Computed values

GGA-PBE run on VRb4S4 [P-43m, #215], biaxial ε_∥ = -2%, (110) plane finished: magnetization M = 0.11 μB per atom